DFT results

NiCuGa [P3m1] / DFT (PBEsol) / formation energy: -0.06 eV per atom